{"formula": "AgBC₄P₃N", "sg": "R3m, no. 160", "xc": "HSE06", "remark": "doubtful: the cell and its end members may not have kept one structure", "E_mix (ref. AgBC₄N₄ and AgBC₄P₄, both P4̄3m) [meV per atom]": -22.79}